Task: estimate the MACE-MPA-0 (machine-learned potential) result for B2NP (P3m1, no. 156) (+1% uniaxial strain along [1-100]).
Answer: E_strained − E_unstrained 0.565 meV per atom and σ_uniaxial (tensile > 0) 1.982 GPa

Task: estimate the r2SCAN result for Sc3GaAlN5 (I4mm, no. 107).
Answer: electron effective mass 0.28 m_0